Calculated properties

compound & case & functional & remark & conduction band minimum below the vacuum level [eV] \\
\hline
Bi2S3 & sheet & GGA-PBE & - & 5.36 \\
Ge4NH4Cl & sheet & HSE06@PBE & doubtful & 2.98 \\
Mo₂Se₃S & two-dimensional structure & HSE03 & doubtful & 4.14 \\
W₃S₄Se₂ & two-dimensional structure & GGA-PBEsol & doubtful & 3.40 \\
GaTeCl & sheet & GGA-PBE & - & 4.39 \\
antimony telluride (Sb₂Te₃) & two-dimensional structure, ε_biax = -1% in plane & r²SCAN & - & 3.83 \\
WSSe & sheet, +0.5% biaxial strain in its plane & GGA-PBE & - & 3.81 \\
tungsten disulfide (WS₂) & two-dimensional structure & HSE03 & - & 3.68 \\
gallium selenide (GaSe) & two-dimensional structure & GGA-PBE & - & 4.00 \\
Ti₂N₂FBr & two-dimensional structure, ε_biax = +1.5% in plane & HSE & doubtful & 5.65 \\
Sn₃S₄Se₂ & two-dimensional structure & HSE06@PBE & doubtful & 4.82 \\
SnPt₃S₂Se₆ & two-dimensional structure & GGA-PBE & - & 4.53 \\
Sb2Se3 & sheet & SCAN & - & 4.49 \\
WMoSe₃Te & two-dimensional structure & GGA-PBEsol & doubtful & 3.97 \\
HfTiS₆ & two-dimensional structure, ε_biax = -1% in plane & HSE & doubtful & 4.86 \\
InGaSSe & two-dimensional structure, ε_biax = +0.5% in plane & GGA-PBEsol & doubtful & 4.33 \\
SnPtS₂Se₂ & two-dimensional structure, ε_biax = +0.8% in plane & PW91 & - & 4.67 \\
As4P3I3 & sheet, +1% biaxial strain in its plane & HSE06@PBE & doubtful & 5.06 \\
GeSb₂Se₂Te₂ & two-dimensional structure, +2% in-plane uniaxial strain perpendicular to the shortest lattice vector, other dimensions fixed & rVV10 & doubtful & 4.34 \\
germanium selenide (GeSe) & two-dimensional structure & HSE06@PBE & - & 3.15 \\
Cu2WS2Se2 & sheet, -1.6% biaxial strain in its plane & LDA & doubtful & 4.35 \\
BiSbSe₂Te & two-dimensional structure, +4% uniaxial strain along the shortest lattice vector & r2SCAN+D3(BJ) & - & 4.91 \\
Bi₅SbSeTe₈ & two-dimensional structure, +1.5% uniaxial strain along the shortest lattice vector & r²SCAN & - & 4.48 \\
BiSb₃Se₄Te₂ & two-dimensional structure, ε_biax = -0.8% in plane & r2SCAN+rVV10 & - & 4.67 \\